First-principles data

HSE06 predicts that a H–vacancy defect pair (H(i)–V(O)) in alpha-Al2O3 (space group R-3c, no. 167) has a metastable transition level above valence band (+3/+2) of 3.70 eV, a metastable transition level below conduction band (+3/+2) of 4.40 eV, a metastable transition level above valence band (0/-1) of 6.93 eV, a metastable transition level below conduction band (0/-1) of 1.17 eV, a metastable transition level above valence band (-1/-2) of 7.80 eV and a metastable transition level below conduction band (-1/-2) of 0.30 eV.